First-principles data

With GGA-PBE, we obtain for Co6CdP4 (P-6m2) a magnetic moment of 0.00 μB per atom. With GGA-PBEsol, we obtain for spinel MnFe2O4 a magnetic moment of 0.71 μB per atom. When MnFe2O4 (Fd-3m) is measured, the saturation moment per atom is 0.693 μB (spinel). Calculations on Ca3CrO4F (I4/mcm) with PBE+U yield a magnetic moment of 0.00 μB per atom. With RPBE, we obtain for SrFeCO2 (P4/mmm) (+1.5% uniaxial strain along [001], other dimensions held) a magnetic moment of 0.35 μB per atom.